{"compound": "SnTa2O6", "space_group": "C2/m, #12", "method": "r²SCAN", "elastic constant (C46) [GPa]": 12.0}